{"formula": "RhSn2", "sg": "Fm-3m, No. 225", "case": "(311) face, 11.4 Å thick", "xc": "HSE06 hybrid DFT", "density of states within about 0.2 eV of the Fermi level [states/eV per atom]": 0.351}
{"formula": "LaCu4AsP2", "sg": "P4/nmm", "xc": "HISS", "density of states within about 0.4 eV of the Fermi level [states/eV per atom]": 0.117}
{"formula": "Pb4SnSSe4", "sg": "C2/m", "xc": "DFT (PBEsol)", "shear modulus (Hill average) [GPa]": 30.42, "Young's modulus (Hill average) [GPa]": 77.06, "Poisson's ratio (Hill average)": 0.267, "longitudinal speed of sound in a polycrystal [km/s]": 3.490, "transverse speed of sound in a polycrystal [km/s]": 1.968, "elastic Debye temperature [K]": 216.2}
{"formula": "actinium oxybromide", "sg": "P4/nmm, No. 129", "case": "neutral Br monovacancy, supercell size: 24 atoms, reference: pure elements", "xc": "DFT (PBEsol)", "formation energy [eV]": 4.08}
{"formula": "La2PdAs2", "sg": "P6_3/mmc, No. 194", "xc": "N12", "density of states within about 0.4 eV of the Fermi level [states/eV per atom]": 0.301}
{"formula": "Bi3Te4", "sg": "R-3m, No. 166", "case": "isolated sheet, 2-layer-thick film", "xc": "HSE06+D3(BJ)", "theoretical band gap [eV]": 0.00}
{"formula": "Ag2CuZn3", "sg": "Cmmm, No. 65", "case": "(010) face, 12.6 Å thick", "xc": "DFT (PBEsol)", "surface energy [J/m²]": 1.27}
{"formula": "SiSn", "sg": "P4_322, No. 95", "case": "(110) face, 8.5 Å slab, dangling bonds saturated with H", "xc": "WC", "theoretical band gap [eV]": 0.90}